Computed values

Pt2Ni3TiAl6 (Amm2) by r2SCAN (remark: doubtful: the average over energy may be far from the value at the Fermi level itself, and can even change the other way) → electronic DOS in a window of about ±0.4 eV centered on the Fermi energy 0.438 states/eV per atom